DFT results

| formula | space group | system | functional | result |
|---|---|---|---|---|
| TaTiCo6 | No. 107 | - | rSCAN | DOS within ~0.2 eV of E_F 0.601 states/eV per atom; spin polarisation in the vicinity of the Fermi level -59.05 %; largest local magnetic moment (spin contribution) 1.641 μB |
| LiYbAu2P2 | No. 164 | - | HSE06 hybrid DFT | DOS within ~0.2 eV of E_F 0.308 states/eV per atom |
| CSe2 | No. 136 | at 1 GPa | DFT-LDA | atomic volume 25 Å³/atom |
| MoTiGaC | No. 164 | - | RPA@r²SCAN | ΔE_f -0.5 eV atom⁻¹ |